Computed values

MgC$_{2}$ in P4$_{2}$/mnm, substitutional Be on the C site, 1/32 substitution by HSE06 hybrid DFT → lattice parameter a 4.020 Å, unit-cell edge length c 4.866 Å, mean separation between the doped site and its nearest neighbour (NN) 1.640 Å, relative change in volume per atom 2.849 %
Mg4Zr5 in I4/mmm by r2SCAN meta-GGA → lattice parameter a 9.505 Å, unit-cell edge length c 4.472 Å
Hf4SSeTe6 in Pm by r²SCAN+D3(BJ) → lattice parameter a 6.608 Å, b 3.819 Å, unit-cell edge length c 13.88 Å
Nb4AlC3 in P63/mmc, Si substituting for C (site 1 of 2), 16.7% Si by r2SCAN meta-GGA → lattice parameter a 3.148 Å, unit-cell edge length c 25.49 Å, average nearest-neighbor distance at the 6-coordinate dopant site 2.725 Å, relative change in volume per atom 5.416 %